First-principles data

- amorphous InGaZnO4 (a-InGaZnO4), In atom (with a share of the trapped electrons; neighbours O at 2.11, 2.16 and 2.34 Å; nearest metal Ga at 2.62 Å; 1.58 Å from the defect) at an O vacancy (charge 0; the missing O was bonded to 1 In, 1 Ga and 1 Zn; nearest metals In at 1.6 Å, Ga at 1.6 Å, Zn at 2.7 Å, Zn at 3.1 Å and Ga at 3.4 Å): r2SCAN meta-GGA (remark: a learned potential made the glass) increase in s-electron count within the atomic sphere relative to the same atom without the defect 0.22